Calculated properties

When CoGa15O48Si16 (space group P31m) is calculated with DFT-r2SCAN (remark: the magnetic order is undecided), the largest atomic moment is 2.16 μB, the magnetisation is 0.03 T and the lead of parallel spins over the best other order is 0.0 meV per magnetic atom.
When Ca7Sc16RhSe32 (space group C2/m) is calculated with DFT-r2SCAN, the largest atomic moment is 0.74 μB, the magnetisation is 0.00 T and the lead of parallel spins over the best other order is -6 meV per magnetic atom.
We ran DFT-r2SCAN on the Pr-Ni-Sn compound PrNi5Sn (space group P63/mmc) (remark: 4f moments left out; the magnetic order is undecided) and found that its largest atomic moment is 0.55 μB, its magnetisation is 0.00 T, its size of the spin polarisation at Fermi level is 0.00 % and its lead of parallel spins over the best other order is -2 meV per magnetic atom.
When TiCrC2 (space group P63/mmc) is calculated with DFT-r2SCAN, the largest atomic moment is 0.62 μB, the magnetisation is 0.00 T, the size of the spin polarisation at Fermi level is 0.00 % and the lead of parallel spins over the best other order is -5 meV per magnetic atom.